We ran HSE06 + SOC on electrons as charge carriers in monoclinic C₁₈H₁₂N₆O₄Zn (C2, No. 5) (remark: The electrons are so heavy that they may hop rather than move in bands, which the calculation assumes) and found that its Seebeck coefficient at 600 K (doping 1e+18 per cm³) is -740 μV/K, its Seebeck coefficient at 600 K (doping 1e+19 per cm³) is -542 μV/K, its Seebeck coefficient at 600 K (doping 1e+20 per cm³) is -343 μV/K and its Seebeck coefficient at 600 K (doping 1e+21 per cm³) is -140 μV/K.